Simulation summary

C on O's site with added H near the interface of amorphous SiO2 on amorphous InGaZnO4 (2.2 Å into the amorphous InGaZnO4 from interface 2) was studied in TASK (remark: one site in one model; a metastable level in HSE06; includes a wider rearrangement of the stack; the same calculation in HSE06 missed its lab check), where its transition level above valence band of amorphous InGaZnO4 (+2/+1) equals 1.43 eV.